First-principles data

NbPt5Cu2 in C2/m, neutral Nb-on-Pt antisite (next to 4 Nb and 8 Pt), 32-atom cell
functional: PBEsol
remark: doubtful: it relaxed to a cell whose proportions differ from the given one's by over 8%
electronic density of states near the Fermi level (within about 0.4 eV): 0.602 states/eV per atom

MgRu2Al3 in P4/mmm
functional: PBEsol
remark: without LO-TO splitting
top zone-centre optical mode: 418 1/cm